Calculated properties

rev-vdW-DF2 run on CH3O adsorbed on Al/Ir-terminated IrAl(110) (remark: this method missed its lab check) finished: formation energy w.r.t. CH4(g) + H2O(g) + H2(g) = 0.32 eV